With r²SCAN with HSE06 band edges + a polaron self-interaction correction, we obtain for an aluminum dopant on a silicon site (Al_Si) in sinoite (N2OSi2) (remark: such peaks were too low in GaN; this method missed its lab check on levels) a PL peak position for radiative electron capture by the 0 charge state of 4.20 eV.
With LDA, we obtain for wurtzite-type AlN containing Zr at 6.25% of cation sites and charge-balancing cation vacancies at 2.08% of cation sites ((0001) film at +2% biaxial strain, one quasi-random Al44Zr3N48 cell) (remark: not checked against measurements) an a lattice parameter of 3.196 angstrom and a c lattice parameter of 4.838 angstrom.
Calculations on Co(0001): Co(CH3N(CH3)CH2CHN(CH3)CH3)Cl2* -> CoCl2* + CH3N(CH3)CH2CHN(CH3)CH3* with harmonic transition-state theory on optB88-vdW//rev-vdW-DF2 (remark: the same calculation in rev-vdW-DF2 missed its lab check on barriers; a reactant or product has no intact minimum) yield a log10(k_rev/s⁻¹) at 300 °C, per site at unit coverages of 5.8.
Calculations on a carbon dopant on a nitrogen site (C_N) in AlN (in its lowest form at each charge) with r²SCAN (remark: not checked against measurements) yield a relaxation volume ΔV_rel of the +1 charge state, Fermi energy at the valence band edge of 4.6 Å³, a relaxation volume for q = +1, EF at the CBM of 11.4 Å³, a dE_f/dε_∥ ((001) biaxial strain, tension positive, charge state +1, EF = E_VBM) of -30 meV/%, a strain derivative of the defect formation energy for uniaxial stress along [100] (tensile strain positive), charge state +1, EF at the VBM, minimum over defect orientations of -32 meV/% and a formation energy change per unit tensile strain under [100] uniaxial stress, highest value over orientations, q = +1, EF at the valence band maximum of 31 meV/%.